At the r2SCAN level, AgRuSc2 (P4/mmm) shows a phonon energy at which the cumulative resistivity at 77 K reaches 50% of its total of 10 meV.
According to r2SCAN, AgRhMg4La2 (Amm2) has a phonon energy at which the cumulative resistivity at 77 K reaches 50% of its total of 8.2 meV.
According to r2SCAN, Ti6Si2B (P-62m) has a phonon energy at which the cumulative resistivity at 77 K reaches 50% of its total of 22 meV.
At the r2SCAN level, Zn4Mg8La (I4/mmm) shows a phonon energy at which the cumulative resistivity at 77 K reaches 50% of its total of 10 meV.
At the PBEsol + SOC level, InBi (P4/nmm) shows a phonon energy at which the cumulative resistivity at 77 K reaches 50% of its total of 5.1 meV.
According to PBEsol + SOC, BaZnSn (P63/mmc) has a phonon energy at which the cumulative resistivity at 77 K reaches 50% of its total of 9.1 meV.
According to PBEsol + SOC, WTa (Imma) has a phonon energy at which the cumulative resistivity at 77 K reaches 50% of its total of 17 meV.
At the PBEsol + SOC level, Rh3W (P6_3/mmc) shows a phonon energy at which the cumulative resistivity at 77 K reaches 50% of its total of 19 meV.
According to r2SCAN, AlNiCoSc2 (Imm2) has a phonon energy at which the cumulative resistivity at 77 K reaches 50% of its total of 18 meV.
At the r2SCAN level, ordered La2AsSe0.75S0.25 (R-3m) shows a phonon energy at which the cumulative resistivity at 77 K reaches 50% of its total of 14 meV.
At the r2SCAN level, ZnSrSi (P6_3/mmc) shows a phonon energy at which the cumulative resistivity at 77 K reaches 50% of its total of 19 meV.
At the r2SCAN level, PtSmP (P-6m2) shows a phonon energy at which the cumulative resistivity at 77 K reaches 50% of its total of 12 meV.
At the r2SCAN level, InNi2Pr2 (P4/mbm) shows a phonon energy at which the cumulative resistivity at 77 K reaches 50% of its total of 9.9 meV.
At the r2SCAN level, Al4NiY (Cmcm) shows a phonon energy at which the cumulative resistivity at 77 K reaches 50% of its total of 16 meV.
At the r2SCAN level, NiAl3 (Pnma) shows a phonon energy at which the cumulative resistivity at 77 K reaches 50% of its total of 19 meV.
According to r2SCAN, Zr2HfN (Cmc2_1) has a phonon energy at which the cumulative resistivity at 77 K reaches 50% of its total of 17 meV.